Computed values

Formula & Symmetry & System & Theory & Remark & Magnetic moment [μB per atom] \\
\hline
Mg$_{3}$MnO$_{4}$ & Pmmm & -1.6% (010) biaxial strain & DFT (r2SCAN) & - & 0.00 \\
CoVRhSe$_{4}$ & Cm & - & DFT (r2SCAN) & - & 0.43 \\
MnIr$_{2}$Al$_{3}$ & P4/mmm & -1.2% (110) biaxial strain & optB86b-vdW & - & 0.25 \\
MgTaCo$_{4}$Ga$_{2}$ & P4/mmm & - & LAK & - & 0.24 \\
FePd3B4 & Pmm2 & spins 120° spiral & AM05 & - & 0.00 \\
UAu$_{2}$ & Cmmm & +3% (001) biaxial strain & DFT (LDA) & - & 0.00 \\
Fe3Pt2 & P-3m1 & - & DFT (LDA) & - & 1.95 \\
MnPt$_{7}$ & Cmmm & -1.5% (001) biaxial strain & mBEEF & - & 0.58 \\
CoPd$_{5}$ & Cmmm & under an applied pressure of 5 GPa & r2SCAN-L & - & 0.62 \\
Eu$_{2}$NiCuAs$_{2}$ & P$\bar{6}$m2 & - & hybrid DFT (HSE06) & - & 2.32 \\
La$_{2}$NiO$_{4}$ & Cmce & - & hybrid DFT (HSE06) & doubtful: the run may have ended in a false, metastable or unconverged electronic or spin state & 0.08 \\
CdGd$_{3}$O & R$\bar{3}$m & uniaxial ε_[0001] = -3%, ε$_{⊥}$ = 0 & HISS & - & 0.00 \\
Co$_{6}$PtGe$_{4}$ & P3m1 & - & vdW-DF2 & - & 0.33 \\
Mo$_{3}$VS$_{8}$ & P$\bar{6}$m2 & +0.75% (0001) biaxial strain & MS-B86bl & - & 0.08 \\
MnNi$_{6}$ & C2/m & with the lattice vectors of MnFe$_{6}$ & DFT (PBEsol) & - & 0.73 \\
FePb$_{2}$TaO$_{6}$ & I4/m & - & DFT (PBEsol) & not the ground state & 0.50 \\